Simulation summary

α-quartz GeO2, H interstitial defect complexed with a Hf atom occupying a Ge lattice site, charge +1, C1 symmetry by PBEsol at r²SCAN's lattice -> bond length H-O (at the defect) 1.048 Å, distance H···O (to the nearest acceptor that the defect's H faces) 1.517 Å